Formula	Space group	System	Theory	Average DOS within approximately ±0.2 eV of the Fermi level [states/eV per atom]
Ta2W	P-3m1	(10-11) surface, 9.2 Å film	r²SCAN	0.952
tetragonal WPd₃	I4/mmm	(100) surface plane, slab thickness = 5.8 Å	WC	1.135